Calculated properties

Calculations on Hf3WO8 in P1 with AM05 (remark: doubtful: it includes the strain energy of another functional's geometry) yield a formation energy of -3.02 eV per atom.
Calculations on a sheet of r-BN in R3m (4 layers) with rVV10 yield an electron effective mass of 0.50 electron masses.